First-principles data

Formula	Symmetry	System	Theory	Remark	Result
homogeneous gas reaction SiH₂I₂ + CF₃ → SiHI₂ + CHF₃ (abstraction route)	-	-	PW6B95-D3(BJ)//ωB97X-D3(BJ)	-	reaction enthalpy at 298 K -81.5 kJ/mol
Ru(0001) (clean surface)	-	ordered monolayer of the amine C10H6F17N (R-NH2 → RNH2*, R = 1H,1H,2H,2H-perfluorodecyl)	BEEF-vdW on rev-vdW-DF2 geometries	not checked against measurements; a small difference, which magnifies errors	reaction energy per added molecule (on going from 2.27 to 2.65 per nm², negative if favourable) -2.3 eV; reaction energy per added molecule (on going from 2.65 to 3.17 per nm², negative if favourable) -1.4 eV
α-cristobalite SiO₂(101) with a single-silanol density of 4.9 nm⁻²	-	band of the symmetric Ga-C stretch of CH3 bonded to Ga (mixed with the Ga-O stretch of O bonded to Ga and Si; motion of the slab's own bonds; 2 modes per cell) at the reacting site after the step O-SiMe3* + GaMe3 → O-GaMe2* + SiMe4 (earlier: SiMe3(NMe2) binds at O-H and loses NMe2 as HNMe2), simulation cell of 1.6 nm²	r2SCAN+rVV10	the product may have lower forms	mean length of the stretching bonds 1.947 Å; Cartesian force constant between the bond's two atoms (along the bond) 12.8 eV/Å²
beta-Ga₂O₃	-	Tc incorporated on the Ga sublattice, charge +3, spin 1/2, on the Ga site with 4 O at a mean 1.84 Å, about Cs symmetry, nucleus: O with 1 Tc at 1.73 Å and 2 Ga at 2.19 to 2.20 Å, 1.73 Å from the atom with the most spin	DD-PBE0 on HSE06 geometries	-	isotropic ¹⁷O hyperfine coupling a -7.71 MHz; axial ¹⁷O hyperfine coupling b (A∥ = a + 2b) -16.3 MHz; quadrupole coupling eQVzz/h of ¹⁷O 4.37 MHz; net spin on the atom (in its Voronoi cell) 0.073 electrons
isolated Y atom dissolved interstitially in an amorphous Si-rich SiN:H dielectric (H atomic fraction 13%)	-	EF = E_CBM − Eg/2	r2SCAN	not checked against measurements; the glass is a bond-switching model	most stable charge state 1 e
the aqueous cleavage of the Si-H bond of SiH3-H by water (helped by NH3)	-	3 further explicit waters, etchant at 1 mol/L, associative path	r2SCAN-D4/SMD//B3LYP-D4	this method missed its lab check; in ωB97M-V/SMD it lies below a neighboring minimum, so is no barrier from that side	Gibbs energy of the third transition state relative to the separated reactants (H transfer, 25 °C) 58.8 kJ/mol
reaction Ir(cyclo[CCH2CH2CHCHCH2CH2CH])(Cp)* → Ir(Cp)* + cyclo[CCH2CH2CHCHCH2CH2CH]* on Ir(100)	-	-	harmonic transition-state theory on RPBE//rev-vdW-DF2	an adsorbate's ring lies on the surface, and has nearly left its metal; the saddle is mainly another motion than the bond's breaking; further bonds break past the saddle	log10 of the forward rate constant in s⁻¹ (200 °C) 4.8; log10 of the forward rate constant in s⁻¹ (300 °C) 6.4; log10 of the forward rate constant in s⁻¹ (400 °C) 7.6
interstitial-type O defect near the boundary of non-crystalline Al₂O₃ on non-crystalline InGa₃Zn₂O₈	-	3.6 Å from interface 1 in a-Al₂O₃, coordinated by 1 Al and 1 O in the +1 charge state and by 4 Al in the -2 charge state	HSE06	one site in one model; this method missed its lab check	transition level above valence band of amorphous InGa3Zn2O8 (+1/0) 1.00 eV; transition level below conduction band of amorphous InGa3Zn2O8 (+1/0) 1.87 eV; transition level above valence band of amorphous Al2O3 (+1/0) 0.67 eV; transition level below conduction band of amorphous Al2O3 (+1/0) 4.77 eV; transition level above valence band of amorphous InGa3Zn2O8 (0/-2) 2.16 eV; transition level below conduction band of amorphous InGa3Zn2O8 (0/-2) 0.70 eV
amorphous In-Ga-Zn-O (In:Ga:Zn = 3:2:1)	-	In atom (bonded to 6 O; 3.51 Å from the defect) at an O vacancy holding two H (charge +2; as one H on metal and a hydroxyl; the missing O was bonded to 2 In and 2 Ga; nearest metals Ga at 1.7 Å, In at 2.3 Å, In at 2.4 Å, Ga at 2.6 Å and In at 3.5 Å)	r2SCAN	not checked against measurements; a learned potential made the glass; without the cell's charged background, about 0.2 eV higher per unit of positive charge; with the core hole its sign may differ	initial-state In 1s binding-energy shift (relative to its element's mean in the defect-free film) -0.32 eV; initial-state In 1s binding-energy shift (relative to the same atom without the defect) 0.05 eV
gaseous SiMe2(OEt)	-	name: ethoxodimethylsilicon	binary-encounter-Bethe (BEB) theory on Hartree-Fock orbitals with an ωB97M-V threshold	this method missed its lab check	peak total electron-impact ionization cross section 15.8 Å²
the reactant complex of the gas-phase ligand exchange IrCl3 + SiH2I2 → IrCl2I + SiH2ClI	-	triplet	PW6B95-D3(BJ)//ωB97X-D3(BJ)	not checked against measurements; strong spin-orbit coupling is left out	enthalpy at 298 K relative to the separated reactants -120.4 kJ/mol
reaction SiH3CH3* → CH3* + SiH3* on Si-terminated CoSi2(111) precovered with 3.4 (EtCp) per nm²	-	A = 1.49 nm²	harmonic transition-state theory on optB88-vdW//rev-vdW-DF2	the same calculation in rev-vdW-DF2 missed its lab check on clean surfaces' barriers; the layer has a lower arrangement that the search missed; only an estimate, as no saddle converged	log10 of the forward rate constant in s⁻¹ (200 °C) -22.7; log10 of the forward rate constant in s⁻¹ (300 °C) -16.7; log10 of the forward rate constant in s⁻¹ (400 °C) -12.4; log10 of the reaction probability per collision from the gas (300 °C, if the layer doesn't block it) -28.0
vacuum-separated Hf₀.₅Zr₀.₅O₂ (101) slab containing 6 cation planes and constructed from the tetragonal structure (space group P42/nmc)	-	indexed on a 3.6 × 3.6 × 5.2 Å cell, Hf and Zr in alternate planes, with 2 H2O taken up on each face, doped with 1 Ti for Hf per 45 Å² cell, dopants in the middle layers	r2SCAN on r2SCAN+rVV10 geometries	not checked against measurements; the doped film is only metastable	solution energy (taking up rutile TiO2 and giving off monoclinic HfO2) 0.190 eV per Ti
Cu₂O	Pn3̄m	vacancy–Cl defect pair (v_Cu–Cl_O), charge 0, atom: Cu with 1 O at 1.85 Å and 1 Cl at 2.15 Å, 2.1 Å from the defect	r2SCAN ΔSCF	such values missed their lab check, which had only other elements	core-level Cu 2p binding-energy shift (relative to the perfect crystal) 0.48 eV; initial-state part of the Cu 2p shift (relative to the perfect crystal) 0.23 eV; final-state (screening) part of the Cu 2p shift (relative to the perfect crystal) 0.25 eV
NbAl₃	I4/mmm	Sc incorporated on the Al sublattice, lowest-energy inequivalent site	RPBE on r2SCAN geometries	not checked against measurements	solution energy (against bulk Sc and bulk Al) 0.61 eV
clean monoclinic WO₃(001) surface after O-to-S exchange at 5.5 sites per nm²	-	cell area 1.08 nm²	r2SCAN+rVV10	-	highest occupied level of the slab's upper half (relative to vacuum) -6.32 eV; lowest unoccupied level of the slab's upper half (relative to vacuum) -5.76 eV